| Compound | Case | Theory | Remark | net Bader charge on Mg in the ground state [e] | Defect-induced change in the Bader charge on magnesium [e] |
|---|---|---|---|---|---|
| periclase (MgO) | F$_{O}$-V$_{O}$, charge +1, atom: Mg with 4 O at 2.02 to 2.09 Å and 1 F at 2.25 Å, 2.1 Å from the defect | r2SCAN | leaves out electrons in basins with no nucleus | 1.62 | -0.05 |